{"formula": "non-crystalline In-Ga oxide of metal composition In:Ga = 1:5", "case": "In atom (bonded to 5 O; 3.12 Å from the defect) at interstitial H (charge -1; as a hydroxyl; nearest metals Ga at 2.6 Å, Ga at 2.7 Å, Ga at 2.8 Å, Ga at 2.9 Å and Ga at 3.0 Å)", "xc": "r²SCAN", "remark": "such values missed their lab check, which had only other elements; a learned potential made the glass; metals trap two of the electrons, and in HSE06 such forms are almost never as stable as charge +1; includes a lasting rearrangement of the glass", "quadrupole coupling C_Q of ¹¹⁵In [MHz]": -151, "field-gradient asymmetry η": 0.41}
{"formula": "non-crystalline In-Zn oxide of metal composition In:Zn = 2:1", "case": "In atom (bonded to 5 O at 2.10 to 2.16 Å), defect-free quenched configuration #4", "xc": "r²SCAN", "remark": "such values missed their lab check, which had only other elements; a learned potential made the glass", "quadrupole coupling C_Q of ¹¹⁵In [MHz]": 144, "field-gradient asymmetry η": 0.88}
{"formula": "non-crystalline In-Zn oxide of metal composition In:Zn = 5:1", "case": "In atom (bonded to 5 O and 1 H; to 6 O without the defect; 2.12 Å from the defect) at an O vacancy holding one H (charge +1; as H on metal; the missing O was bonded to 3 In and 1 Zn; nearest metals In at 2.1 Å, In at 2.2 Å, In at 2.6 Å, Zn at 3.3 Å and In at 3.4 Å)", "xc": "r²SCAN", "remark": "such values missed their lab check, which had only other elements; a learned potential made the glass; the sign means little, as η is near 1", "quadrupole coupling C_Q of ¹¹⁵In [MHz]": -221, "field-gradient asymmetry η": 0.91}
{"formula": "amorphous oxide with a metal composition of In:Ga:Zn = 2:1:2", "case": "In atom (neighbours O at 2.09, 2.10, 2.14, 2.16 and 2.18 Å; nearest metal Zn at 2.96 Å; 2.33 Å from the defect) at an O vacancy (charge +2; the missing O was bonded to 3 In; nearest metals In at 2.3 Å, In at 2.4 Å, In at 2.5 Å, Zn at 3.2 Å and In at 3.4 Å)", "xc": "r²SCAN", "remark": "such values missed their lab check, which had only other elements; a learned potential made the glass; includes a lasting rearrangement of the glass; the sign means little, as η is near 1", "quadrupole coupling C_Q of ¹¹⁵In [MHz]": 262, "field-gradient asymmetry η": 0.90}
{"formula": "amorphous oxide with a metal composition of In:Ga:Zn = 3:1:1", "case": "In atom (bonded to 5 O; to 6 O without the defect; 3.34 Å from the defect) at interstitial H (charge +1; as a hydroxyl; nearest metals In at 2.6 Å, In at 2.6 Å, In at 2.6 Å, Ga at 2.7 Å and In at 2.8 Å)", "xc": "LAK on r2SCAN geometries", "remark": "such values missed their lab check, which had only other elements; a learned potential made the glass; includes a lasting rearrangement of the glass", "quadrupole coupling C_Q of ¹¹⁵In [MHz]": -322}
{"formula": "amorphous oxide with a metal composition of In:Ga:Zn = 3:2:1", "case": "In atom (bonded to 6 O; 3.79 Å from the defect) at interstitial H (charge +1; as a hydroxyl; nearest metals Ga at 2.5 Å, In at 2.6 Å, In at 2.7 Å, In at 2.8 Å and In at 2.8 Å)", "xc": "r²SCAN", "remark": "such values missed their lab check, which had only other elements; a learned potential made the glass", "quadrupole coupling C_Q of ¹¹⁵In [MHz]": 167, "field-gradient asymmetry η": 0.84}
{"formula": "amorphous oxide with a metal composition of In:Ga:Zn = 2:1:3", "case": "In atom (with a share of the trapped electrons; neighbours O at 2.09, 2.14, 2.16 and 2.54 Å; nearest metal Zn at 2.52 Å; 1.72 Å from the defect) at an O vacancy (charge 0; the missing O was bonded to 3 In and 1 Zn; nearest metals In at 1.7 Å, Zn at 1.9 Å, In at 2.5 Å, In at 2.6 Å and In at 3.2 Å)", "xc": "r²SCAN", "remark": "such values missed their lab check, which had only other elements; a learned potential made the glass; includes a lasting rearrangement of the glass", "quadrupole coupling C_Q of ¹¹⁵In [MHz]": 395, "field-gradient asymmetry η": 0.48}
{"formula": "amorphous oxide with a metal composition of In:Ga:Zn = 1:1:2", "case": "In atom (bonded to 6 O at 2.10 to 2.54 Å), defect-free quenched configuration #7", "xc": "r²SCAN", "remark": "such values missed their lab check, which had only other elements; a learned potential made the glass", "quadrupole coupling C_Q of ¹¹⁵In [MHz]": -246, "field-gradient asymmetry η": 0.26}
{"formula": "amorphous In-Ga-Zn oxide (In:Ga:Zn = 10:1:1)", "case": "In atom (bonded to 5 O; 3.67 Å from the defect) at interstitial H (charge -1; as H on metal; nearest metals In at 1.8 Å, Ga at 2.3 Å, In at 2.9 Å, In at 2.9 Å and In at 3.7 Å)", "xc": "r²SCAN", "remark": "such values missed their lab check, which had only other elements; a learned potential made the glass; usually not the lowest form at this charge; the sign means little, as η is near 1", "quadrupole coupling C_Q of ¹¹⁵In [MHz]": 136, "field-gradient asymmetry η": 0.90}
{"formula": "amorphous In-Ga oxide (In:Ga = 2:1)", "case": "In atom (bonded to 6 O; to 5 O without the defect; 2.55 Å from the defect) at interstitial H (charge -1; as a hydroxyl; nearest metals In at 2.4 Å, In at 2.5 Å, In at 2.5 Å, In at 2.6 Å and Ga at 3.0 Å)", "xc": "LAK on r2SCAN geometries", "remark": "such values missed their lab check, which had only other elements; a learned potential made the glass; metals trap two of the electrons, and in HSE06 such forms are almost never as stable as charge +1; includes a lasting rearrangement of the glass", "quadrupole coupling C_Q of ¹¹⁵In [MHz]": 113}
{"formula": "amorphous oxide with a metal composition of In:Ga:Zn = 1:4:1", "case": "In atom (bonded to 6 O; 3.24 Å from the defect) at interstitial H (charge -1; as H on metal; nearest metals Ga at 1.6 Å, Ga at 1.8 Å, Zn at 2.8 Å, Ga at 3.1 Å and In at 3.2 Å)", "xc": "LAK on r2SCAN geometries", "remark": "such values missed their lab check, which had only other elements; a learned potential made the glass; usually not the lowest form at this charge", "quadrupole coupling C_Q of ¹¹⁵In [MHz]": 124}
{"formula": "amorphous oxide with a metal composition of In:Ga:Zn = 4:1:1", "case": "In atom (bonded to 6 O at 2.12 to 2.34 Å), defect-free quenched configuration #6", "xc": "r²SCAN", "remark": "such values missed their lab check, which had only other elements; a learned potential made the glass", "quadrupole coupling C_Q of ¹¹⁵In [MHz]": -191, "field-gradient asymmetry η": 0.25}